Task: estimate the DFT (r2SCAN) result for ScRh4 [I4/m].
Answer: density of states within about 0.2 eV of the Fermi energy 0.970 states/eV per atom

Q: What does DFT-PBEsol give for the (11-20) surface plane of Ti4RuAlN2 [P-6m2] (slab thickness = 7.3 Å)?
A: The density of states within about 0.2 eV of the Fermi energy is 0.720 states/eV per atom.

Task: estimate the vdW-DF3-opt2 result for the (10-10) surface of MgYZn [P-62m] (6.4 Å film).
Answer: density of states within about 0.2 eV of the Fermi energy 1.153 states/eV per atom

Task: estimate the BEEF-vdW result for the (010) surface plane of CuInGa3 [P2_1/m] (slab thickness = 3.9 Å) (remark: doubtful).
Answer: density of states within about 0.2 eV of the Fermi energy 0.344 states/eV per atom

Q: What does v2-sregTM give for the (010) surface plane of HfZr3Nb [P-1] (slab thickness = 7.0 Å)?
A: The density of states within about 0.2 eV of the Fermi energy is 1.301 states/eV per atom.

Q: What does WC give for BaCuZn2 [R-3m]?
A: The density of states within about 0.2 eV of the Fermi energy is 0.620 states/eV per atom and the mean magnitude of the group velocity on the Fermi surface is 5.271 10⁵ m/s.

Task: estimate the HSEsol result for BaLaNi2As2 [P-3m1].
Answer: density of states within about 0.2 eV of the Fermi energy 0.261 states/eV per atom

Task: estimate the DFT-PBEsol result for the (110) surface of SrMoF6 [I4/m] (8.7 Å film) (remark: doubtful: the average over energy may be far from the value at the Fermi level itself, and can even change the other way).
Answer: density of states within about 0.2 eV of the Fermi energy 0.769 states/eV per atom

Q: What does rMS-RPBEl give for a (100) thin film of Ag5Al3 (t_film ≈ 9 Å, surface ∥ parent {103}_tet)?
A: The density of states within about 0.2 eV of the Fermi energy is 0.333 states/eV per atom.

Task: estimate the DFT (r2SCAN) result for the (001) surface plane of orthorhombic perovskite calcium iridate (slab thickness = 7.9 Å).
Answer: density of states within about 0.2 eV of the Fermi energy 0.625 states/eV per atom

Q: What does DFT (LDA) give for the (10-10) surface plane of MgLaNi2As2 [P-3m1] (slab thickness = 10.7 Å)?
A: The density of states within about 0.2 eV of the Fermi energy is 0.578 states/eV per atom.

Q: What does hybrid DFT (HSE06) give for the (010) surface plane of Y3Cu4Zn2 [C2/m] (slab thickness = 4.3 Å)?
A: The density of states within about 0.2 eV of the Fermi energy is 0.568 states/eV per atom.